Computed values

| Crystal | Space group | System | Functional | Calculated band gap [eV] | measured |
|---|---|---|---|---|---|
| MoSiC2 | P63mc | +2% biaxial strain in the (0001) plane | DFT (PBE) | 0.00 | - |
| theta-Al₂O₃ | C2/m | ε_[001] = +1%, uniaxial | HSE06@PBE | 6.43 | unstrained Al2O3 (θ, C2/m): band gap 7.4 eV |